HgZn3STe3 in Amm2 by r2SCAN meta-GGA → mean electron effective mass 0.08 electron masses
monoclinic MgBrAt in C2/m, two-dimensional (2D) nanosheet, 2 layers by r2SCAN+D4+SOC → mean electron effective mass 0.25 electron masses
monoclinic Rb5H3Cl2 in C2/m by DFT (PBEsol) → mean electron effective mass 0.67 electron masses
Mg3ZnGa2P2N8 in P1 by r2SCAN+D3(BJ)-ATM → mean electron effective mass 0.32 electron masses
monoclinic Ca2CrNbO6 in P2_1/c by r2SCAN+rVV10 (remark: not the ground state) → mean electron effective mass 0.75 electron masses
MgBiO3 in R-3 by r2SCAN+D3(BJ)-ATM → mean electron effective mass 0.68 electron masses
triclinic Bi4Y3InO12 in P1 by r2SCAN meta-GGA → mean electron effective mass 1.38 electron masses
LiAgAlGaS4 in I-4 by optB88-vdW → mean electron effective mass 0.28 electron masses
orthorhombic Sr2ZnPAs in Cmc2_1 by HISS (remark: doubtful) → mean electron effective mass 0.22 electron masses
MoSeTe in Pnnm by DFT-LDA → mean electron effective mass 0.50 electron masses
monoclinic Ge3S2I2 in C2/m, two-dimensional (2D) nanosheet, 1 layer by HSE06 hybrid DFT → mean electron effective mass 0.16 electron masses
monoclinic ordered Cs0.5K0.5ScTe2 in C2/m by BLYP (remark: doubtful) → mean electron effective mass 0.75 electron masses
monoclinic ordered Cs1.5Rb0.5Te0.5S0.5Se2 in Cm by DFT (PBEsol) → mean electron effective mass 0.47 electron masses
NaSr2Pb2B3N6 in Fmmm by mTASK → mean electron effective mass 0.44 electron masses
hexagonal KCuTe in P-6m2 by HSE06 hybrid DFT → mean electron effective mass 0.17 electron masses
orthorhombic ordered PbS0.6Se0.2Te0.2 in Imm2 by HISS+SOC (remark: doubtful: the gap is so narrow that the bands may be inverted) → mean electron effective mass 0.07 electron masses
rhombohedral CdInPSe in R3m by r2SCAN+D4 → mean electron effective mass 0.08 electron masses
IrRh3P8 in P1 by v2-sregTM → mean electron effective mass 1.61 electron masses
trigonal BaSbAsO6 in P312 by DFT-LDA → mean electron effective mass 0.42 electron masses
trigonal Zr3S5Te in P31m by r2SCAN+D3(BJ) → mean electron effective mass 0.65 electron masses
rhombohedral InSbGeTe4 in R3m by r2SCAN meta-GGA (remark: doubtful: the gap is so narrow that the bands may be inverted) → mean electron effective mass 0.17 electron masses
orthorhombic CoPS in Pmn2_1 by r2SCAN meta-GGA → mean electron effective mass 0.75 electron masses
tetragonal Cs2IBr3F2 in I4mm by DFT-LDA → mean electron effective mass 0.40 electron masses
monoclinic Rb2OsO2F4 in C2/m by mTASK (remark: doubtful) → mean electron effective mass 8.24 electron masses